Calculated properties

DFT-HSE06 gives Cs2RuO2Cl4(100) (I4/mmm, tetragonal) (10.9 Å film) an E_vac − E_CBM of 4.63 eV.